DFT results

- amorphous InGaZnO_x (In/Ga/Zn molar ratio 1/1/2), Zn atom (bonded to 4 O; 3.67 Å from the defect) at interstitial H (charge -1; as H on metal; nearest metals Ga at 1.7 Å, Zn at 2.2 Å, In at 2.2 Å, Zn at 2.8 Å and In at 3.1 Å): r2SCAN (remark: not checked against measurements; a learned potential made the glass; usually not the lowest form at this charge; without the cell's charged background, about 0.2 eV higher per unit of positive charge; with the core hole its sign may differ) initial-state Zn 1s binding-energy shift (relative to its element's mean in the defect-free film) -0.32 eV, initial-state Zn 1s binding-energy shift (relative to the same atom without the defect) 0.00 eV
- zinc blende AlN with Zn on 12.5% of the cation sites and Sn on 12.5% of the cation sites, stress-free, one quasi-random Al36Zn6Sn6N48 cell: LDA (remark: not checked against measurements) lattice constant a 4.432 Å